Simulation summary

According to PBE+U, EuAu4Si2 in P4_2/mmc has a volume of 20 Å³/atom.
According to r2SCAN meta-GGA, Nb3ZrN4 in C2/m has a volume of 11 Å³/atom.